Computed values

Compound  Symmetry  Case  Method  Remark  Result
Ag2AlGaSe4  I-4  +0.8% biaxial strain in the (001) plane  r²SCAN  -  hole conductivity effective mass (directional harmonic mean) 0.387 m0; total energy per atom referenced to zero strain 0.479 meV atom⁻¹; mean in-plane stress (negative in compression) 0.400 GPa
C$_{12}$H$_{14}$N$_{2}$O$_{2}$Te$_{4}$  P2$_{1}$/c  -  r2SCAN+D3(BJ)  doubtful  hole conductivity effective mass (directional harmonic mean) 4.333 m0